Simulation summary

crystal	symmetry	method	mean density of states in a window of roughly ±0.2 eV centred on E_F [states/eV per atom]
rhombohedral HfTa₂MoC₃	R3m	HSE06	0.116